DFT results

Q: What does rVV10 give for rhombohedral tantalum tungsten molybdenum oxide (Ta2WMoO11) in R3m, #160?
A: The formation energy from the elements is -2.59 eV atom⁻¹.

Task: estimate the LDA result for a neutral Sb interstitial in Sc5Sb4Se in Immm (30-atom cell, from the pure elements) (remark: doubtful: it includes the strain energy of another functional's geometry).
Answer: energy of formation 2.18 eV

Task: estimate the HSE06 result for a thin (010)-oriented layer of intermetallic TiIr (thickness ≈ 8 Å, indexed as {110} in the underlying tetragonal cell, Ni substituted for the outermost Ir).
Answer: work function φ 4.01 eV

Task: estimate the HSE06 result for neutral hydrogen in an interstitial position (H_{i}) in orthorhombic rubidium carbide (RbC) in Pnma, #62 (Rb-rich case, periodic cell with 32 atoms).
Answer: energy of formation 1.15 eV

Q: What does r2SCAN+SOC give for the (100) face of tetragonal rubidium chloride (RbCl2) in I4/mmm, #139 (film 9.0 angstroms in thickness)?
A: The calculated Eg^dir is 2.546 eV.

Q: What does r²SCAN give for a neutral In-on-Mg antisite (site 3 of 3) in Mg5In in Cmmm (36-atom cell, In-rich)?
A: The energy of formation is -0.37 eV.

Q: What does SCAN+rVV10 give for monoclinic intermetallic Ca2Ag3In2 in C2/m, #12?
A: The electronic DOS in a window of about ±0.2 eV centered on the Fermi energy is 0.490 states/eV per atom.

Task: estimate the r2SCAN+D4 result for tetragonal cadmium mercury sulfide (CdHg2S3) in I-4m2, #119.
Answer: calculated largest Eg near the Fermi energy 0.351 eV and calculated energy gap between occupied and unoccupied states 0.351 eV

Task: estimate the PBEsol result for a lanthanum atom occupying a strontium lattice site (La_{Sr}) in cubic barium strontium oxide (BaSr2O) in Fd-3m, #227 (sublattice concentration 1/16) (remark: doubtful: the moment doesn't fit the electron count, so bands are partly filled on this k-mesh).
Answer: net spin magnetic moment per cell 0.618 Bohr magnetons and maximum site-projected spin moment 0.040 Bohr magnetons

Q: What does LDA give for the (100) face of orthorhombic intermetallic La2AuCu in Pmn2_1, #31 (film 9.3 angstroms in thickness)?
A: The calculated Eg is 0.00 eV.

Q: What does PBEsol give for a thin (11-20)-oriented layer of potassium copper telluride (KCuTe) (roughly 11 angstroms thick, using the ordered phase's crystallographic axes, outermost potassium atoms replaced by rubidium)?
A: The ionization potential is 3.65 eV.

Task: estimate the HSE06 result for In substituting for Ge in CaCo2SiGe in I4mm (20% In).
Answer: electronic DOS in a window of about ±0.4 eV centered on the Fermi energy 0.241 states/eV per atom

Q: What does PBEsol give for orthorhombic intermetallic TaVNi6 in Pmm2, #25?
A: The electronic DOS in a window of about ±0.4 eV centered on the Fermi energy is 0.756 states/eV per atom.

Q: What does HISS give for a lead atom occupying an aluminum lattice site (Pb_{Al}) (4-fold site) in monoclinic aluminum titanium oxide (Al4TiO8) in C2/m, #12 (sublattice concentration 1/12)?
A: The calculated largest Eg near the Fermi energy is 2.453 eV, the calculated energy gap between occupied and unoccupied states is 1.716 eV, the net spin magnetic moment per cell is 1 Bohr magnetons and the maximum site-projected spin moment is 0.176 Bohr magnetons.

Q: What does HSE06 give for the (100) face of weissbergite (thallium antimony sulfide) (film 8.6 angstroms in thickness)?
A: The calculated Eg^dir is 1.973 eV.
When bulk TlSbS2 (P-1) is measured, the smallest direct gap is 1.69 eV (300 K, reflectivity).

Q: What does r2SCAN+rVV10 give for a fluorine atom occupying an oxygen lattice site (F_{O}) (next to 1 Cr) in orthorhombic In2CrTeO8 in Cmmm, #65 (sublattice concentration 1/16)?
A: The calculated largest Eg near the Fermi energy is 0.608 eV and the calculated energy gap between occupied and unoccupied states is 0.248 eV.

Task: estimate the PBEsol result for the (100) face of tetragonal intermetallic MnCoZn2 in I4/mmm, #139 (film 3.6 angstroms in thickness).
Answer: surface formation energy 1.72 J m-2

Task: estimate the r²SCAN result for CaAlSiO4F in C2/c.
Answer: hole effective mass (harmonic mean over directions) 2.844 m₀, G_VRH 82.75 GPa, isotropic Young's modulus in the Voigt–Reuss–Hill (VRH) scheme 207.4 GPa, Poisson's ratio (Voigt–Reuss–Hill average) 0.253, isotropic aggregate VP 8.537 km/s and aggregate shear-wave velocity VS 4.907 km/s

Q: What does HSE06 give for rhombohedral yttrium tungsten nitride (YWN3) in R3c, #161?
A: The calculated largest Eg near the Fermi energy is 2.556 eV and the calculated energy gap between occupied and unoccupied states is 2.556 eV.

Q: What does DD-RSH-CAM give for a niobium atom occupying a hafnium lattice site (Nb_{Hf}) in monoclinic hafnium gallium fluoride (HfGaF5) in C2/c, #15 (sublattice concentration 1/4) (remark: doubtful: differences from other cells or methods may come from unequal k-meshes, smearings or other settings)?
A: The maximum site-projected spin moment is 0.566 Bohr magnetons.

Q: What does PET-OMat-S (machine-learned potential) give for an antimony atom occupying a bismuth lattice site (Sb_{Bi}) in monoclinic calcium scandium bismuth oxide (Ca2ScBiO6) in P2_1/c, #14 (sublattice concentration 1/4)?
A: The substitution energy is -2.50 eV.

Task: estimate the PBEsol result for the (0001) surface of V3Ru2Fe2 in R-3m (5.9 Å film) (remark: doubtful).
Answer: electronic DOS in a window of about ±0.2 eV centered on the Fermi energy 0.944 states/eV per atom, spin polarization ratio near the Fermi energy -20.81 % and maximum site-projected spin moment 1.904 Bohr magnetons

Task: estimate the PBEsol result for tetragonal francium gold bromide (Fr5AuBr4) in I4/mmm, #139.
Answer: stiffness matrix element C13 3.37 GPa, stiffness matrix element C33 28.71 GPa, stiffness matrix element C44 2.61 GPa, Poisson's ratio (Voigt–Reuss–Hill average) 0.309, isotropic aggregate VP 1.839 km/s and aggregate shear-wave velocity VS 0.966 km/s

Q: What does LDA give for Sb substituting for Te (site 1 of 7) in W4STe7 in P3m1 (1 in 28) (remark: doubtful: it includes the strain energy of another functional's geometry)?
A: The substitution energy is 1.15 eV.